Formula  Space group  Case  Functional  WF [eV]
monoclinic La$_{6}$PdRh$_{3}$  P2$_{1}$/m, no. 11  (10$\bar{2}$) facet  r²SCAN  2.76
orthorhombic Ge$_{2}$RhY  Immm, no. 71  (100) facet  r²SCAN  4.28
Sr2RhHfO6  P21/c  (100) surface  r²SCAN  5.11
tetragonal Mg$_{2}$SnZr  P4/mmm, no. 123  (110) facet  r²SCAN  3.46